{"formula": "Ag5Cu4 intermetallic", "sg": "No. 12", "xc": "BEEF-vdW", "density of states within about 0.4 eV of the Fermi level [states/eV per atom]": 0.292}
{"formula": "VZn3Ga3 intermetallic", "sg": "No. 166", "case": "Al_Zn defect, 1 in 12", "xc": "DFT (PBEsol)", "density of states within about 0.4 eV of the Fermi level [states/eV per atom]": 0.326}
{"formula": "Mg2NiCu3 intermetallic", "sg": "No. 166", "case": "Al_Mg defect, 1 in 8", "xc": "vdW-DF-cx", "density of states within about 0.4 eV of the Fermi level [states/eV per atom]": 0.389}
{"formula": "ZrIr7", "sg": "Fm-3m", "xc": "r²SCAN+SOC", "density of states within about 0.4 eV of the Fermi level [states/eV per atom]": 0.708}
{"formula": "Au3Sb2", "sg": "Ibam", "case": "Ga substituting for Sb, 1 in 12", "xc": "SOGGA11", "density of states within about 0.4 eV of the Fermi level [states/eV per atom]": 0.392}
{"formula": "Sr4Pt3Ga", "sg": "Pmm2", "case": "neutral Sr vacancy (next to 2 Ga and 5 Pt), 32-atom cell", "xc": "r2SCAN meta-GGA", "density of states within about 0.4 eV of the Fermi level [states/eV per atom]": 0.413}
{"formula": "K2Mo3As3 (potassium molybdenum arsenide)", "sg": "No. 187", "case": "substitutional vanadium on the Mo site (site 2 of 2), 1 in 12", "xc": "DFT (PBEsol)", "density of states within about 0.4 eV of the Fermi level [states/eV per atom]": 0.523}
{"formula": "Co5Pt2Pd intermetallic", "sg": "No. 139", "case": "Ga_Co defect (next to 8 Co and 4 Pt), 1 in 20", "xc": "r2SCAN meta-GGA", "density of states within about 0.4 eV of the Fermi level [states/eV per atom]": 0.848, "spin polarisation near the Fermi level [%]": -68.65, "net spin moment of the cell [μB]": 42.06, "largest spin moment on one atom [μB]": 2.140}
{"formula": "full-Heusler ScNi2In", "case": "Ta_Sc defect, 1 in 8", "xc": "HSE06 hybrid DFT", "density of states within about 0.4 eV of the Fermi level [states/eV per atom]": 0.467}
{"formula": "B2 ruthenium monoaluminide", "xc": "MS2", "density of states within about 0.4 eV of the Fermi level [states/eV per atom]": 0.750}
{"formula": "LiLaGe2 (lithium lanthanum germanide)", "sg": "No. 62", "xc": "r2SCAN meta-GGA", "density of states within about 0.4 eV of the Fermi level [states/eV per atom]": 0.256}
{"formula": "Cs2PdAuO4 (cesium palladium gold oxide)", "sg": "No. 38", "case": "neutral Cs_i defect, 32-atom cell", "xc": "r2SCAN meta-GGA", "density of states within about 0.4 eV of the Fermi level [states/eV per atom]": 0.517}
{"formula": "Ba2SnBiO6", "sg": "Fm-3m", "case": "Pb substituting for Bi, 1 in 4", "xc": "MS-PBEl", "density of states within about 0.4 eV of the Fermi level [states/eV per atom]": 0.086}
{"formula": "YSc2InN (yttrium scandium indium nitride)", "sg": "No. 123", "xc": "r²SCAN+rVV10", "density of states within about 0.4 eV of the Fermi level [states/eV per atom]": 0.475}
{"formula": "Sr2Pd3ZnSi4", "sg": "C222", "case": "Ni substituting for Pd (4-fold site), 1 in 9", "xc": "r²SCAN+rVV10", "density of states within about 0.4 eV of the Fermi level [states/eV per atom]": 0.392}
{"formula": "Y2Ag2Mg3 intermetallic", "sg": "No. 12", "xc": "r²SCAN+D3(BJ)-ATM+SOC", "density of states within about 0.4 eV of the Fermi level [states/eV per atom]": 0.606}
{"formula": "Pt5SnP (platinum tin phosphide)", "sg": "No. 123", "xc": "MS-PBEl", "density of states within about 0.4 eV of the Fermi level [states/eV per atom]": 0.362}
{"formula": "CaCuO2", "sg": "P4/mmm", "case": "Ga substituting for Cu, 1 in 8", "xc": "HSE06 hybrid DFT", "density of states within about 0.4 eV of the Fermi level [states/eV per atom]": 0.120}
{"formula": "Pd3Au4 intermetallic", "sg": "No. 71", "case": "neutral V_Pd defect (next to 9 Au and 3 Pd), 35-atom cell", "xc": "DFT (PBEsol)", "density of states within about 0.4 eV of the Fermi level [states/eV per atom]": 0.692}
{"formula": "Ca5Ir3O12 (calcium iridium oxide)", "sg": "No. 189", "case": "Pb_Ir defect, 1 in 6", "xc": "HSE06 hybrid DFT", "density of states within about 0.4 eV of the Fermi level [states/eV per atom]": 0.210}
{"formula": "alpha-diplatinum silicide", "case": "Zn_Pt defect, 3.12% Zn", "xc": "r2SCAN meta-GGA", "density of states within about 0.4 eV of the Fermi level [states/eV per atom]": 0.284}
{"formula": "CeFe2P2 (cerium iron phosphide)", "sg": "No. 139", "case": "Y_Ce defect, 1 in 5", "xc": "r2SCAN meta-GGA", "density of states within about 0.4 eV of the Fermi level [states/eV per atom]": 0.929}
{"formula": "anti-rutile dititanium nitride", "case": "substitutional vanadium on the Ti site, 25% V", "xc": "SCAN+rVV10", "remark": "doubtful: the average over energy may be far from the value at the Fermi level itself, and can even change the other way", "density of states within about 0.4 eV of the Fermi level [states/eV per atom]": 0.551}
{"formula": "Y4ScSe7 (yttrium scandium selenide)", "sg": "No. 8", "case": "neutral Sc_Y defect (site 2 of 4), 36-atom cell", "xc": "r2SCAN meta-GGA", "density of states within about 0.4 eV of the Fermi level [states/eV per atom]": 0.231}
{"formula": "Pt8PdAl2 intermetallic", "sg": "No. 2", "case": "neutral V_Pt defect (site 4 of 4), 33-atom cell", "xc": "r2SCAN meta-GGA", "density of states within about 0.4 eV of the Fermi level [states/eV per atom]": 0.670}
{"formula": "Ca6Pt5Au", "sg": "Immm", "xc": "HSE06 hybrid DFT", "density of states within about 0.4 eV of the Fermi level [states/eV per atom]": 0.180}
{"formula": "BaEu2Cu6Al3 intermetallic", "sg": "No. 12", "xc": "HSE06 hybrid DFT", "density of states within about 0.4 eV of the Fermi level [states/eV per atom]": 0.437, "spin polarisation near the Fermi level [%]": -0.48, "largest spin moment on one atom [μB]": 6.982, "energy of mixing from BaCu2Al and EuCu2Al in the R-3m structure [meV/atom]": 5.670}
{"formula": "Y2Rh3Si (yttrium rhodium silicide)", "sg": "No. 166", "case": "neutral Y_Rh defect, 24-atom cell", "xc": "HSE06 hybrid DFT", "density of states within about 0.4 eV of the Fermi level [states/eV per atom]": 0.416}
{"formula": "Sc4Ru3In intermetallic", "sg": "No. 123", "case": "Zr_Sc defect, 1 in 16", "xc": "r2SCAN meta-GGA", "density of states within about 0.4 eV of the Fermi level [states/eV per atom]": 0.493}
{"formula": "Zr3IrRhNiAl3", "sg": "No. 143", "case": "neutral V_Al defect, 27-atom cell", "xc": "HSE06 hybrid DFT", "density of states within about 0.4 eV of the Fermi level [states/eV per atom]": 0.439}
{"formula": "corundum-type divanadium trioxide", "case": "Mg_V defect, 25% Mg", "xc": "r²SCAN+D3(BJ)-ATM", "density of states within about 0.4 eV of the Fermi level [states/eV per atom]": 0.459, "spin polarisation near the Fermi level [%]": 99.98, "net spin moment of the cell [μB]": 5, "largest spin moment on one atom [μB]": 1.440}
{"formula": "Hf3Ta2S5Se5", "sg": "No. 156", "case": "neutral V_Ta defect (site 1 of 2), 45-atom cell", "xc": "HSE06+D3(BJ)", "density of states within about 0.4 eV of the Fermi level [states/eV per atom]": 0.173}